First-principles data

r²SCAN gives tetragonal AgZn2AlO4 [I-42m] (temperature: 300 K) a percentage ratio of third-order to harmonic forces under classical thermal sampling of 20, a 4ph percentage of the scattering rate of heat-carrying modes of 23 and a percentage of lattice thermal conductivity from wave-like tunnelling of 5.